Simulation summary

Compound	Symmetry	Case	Functional	Result
InGa2As3	P3m1	(10-10) in-plane biaxial strain of +1.6%	DFT (PBEsol)	energy difference ΔE with respect to the unstrained lattice 4.528 meV atom⁻¹; direction-averaged in-plane stress σ_ip (positive for tension) 1.927 GPa
PbSnSSe	P4/mmm	-1% [110] uniaxial strain	DFT-LDA	energy difference ΔE with respect to the unstrained lattice 1.341 meV atom⁻¹; stress along the uniaxial loading direction (positive for tension) -1.652 GPa
beta-Si3N4	P63/m	-1.6% biaxial strain in the (10-10) plane	DFT (PBEsol)	energy difference ΔE with respect to the unstrained lattice 8.048 meV atom⁻¹; direction-averaged in-plane stress σ_ip (positive for tension) -7.836 GPa
YTiGe	P4/nmm	under biaxial strain of +2.4% in the (001) plane, other dimensions fixed	MACE-MPA-0 (machine-learned potential)	energy difference ΔE with respect to the unstrained lattice 14.60 meV atom⁻¹; direction-averaged in-plane stress σ_ip (positive for tension) 4.429 GPa